{"formula": "ordered GeSe0.25S0.75", "sg": "P-1, #2", "case": "Ir-for-Ge substitution, an ordered alloy, on the 2i site with 2 S + 1 Se neighbours at a mean 2.48 Å", "xc": "DD-RSH-CAM", "remark": "a charge may not be stable", "emission linewidth at room temperature for hole capture by the -1 charge state [eV]": 0.31}
{"formula": "lead zirconate (PbZrO3)", "sg": "Pbam, #55", "case": "Cu interstitial defect", "xc": "HSE", "remark": "a lower state may be missing; the carriers may be the host's own; this method missed its lab check on levels", "spectral width of the emission at room temperature (e⁻ capture, initial q = +2) [eV]": 0.77}